Ca1 O4 Ru1 (#88) | MACE-MPA-0 (machine-learned potential) | bulk modulus B_0: 62 GPa
Al1 Sc1 Se3 Te1 Zn1 (#1) | DFT-PBEsol | bulk modulus B_0: 32 GPa
Au1 Co1 Sn1 (#139) | MACE-MPA-0 (machine-learned potential) | bulk modulus B_0: 92 GPa
Al1 Au2 Zn1 (#123) | DFT-PBEsol | bulk modulus B_0: 139 GPa
ordered In0.5Al0.5P0.25Sb0.25As0.5 (#6) | DFT-PBEsol | bulk modulus B_0: 62 GPa
AgCuAl2 (Cmme) | PET-MAD-S 1.6 (machine-learned potential) | bulk modulus B_0: 100 GPa
V1 W3 (#123) | DFT-PBEsol | bulk modulus B_0: 297 GPa
Cd1 Mg1 Te3 Zn1 (#160) | SevenNet-l3i5+D3(BJ) (machine-learned potential) | bulk modulus B_0: 42 GPa
BaMgCu (P-6m2) | DFT-PBEsol | bulk modulus B_0: 27 GPa
C1 Si3 (#63) | DFT-PBEsol | bulk modulus B_0: 109 GPa
Al2 B6 Sc1 (#191) | PET-OMat-S (machine-learned potential) | bulk modulus B_0: 207 GPa
C1 La1 Rh2 Si2 (#139) | hybrid DFT (HSE06) | bulk modulus B_0: 175 GPa